## RhCu (Pm-3m, no. 221)
rVV10 results
remark: without LO-TO splitting
highest zone-center phonon: 224 cm-1

## Sn2TiSiO6 (R3), on the lattice of Sn2HfSiO6
HSE06 results
computed band gap: 2.35 eV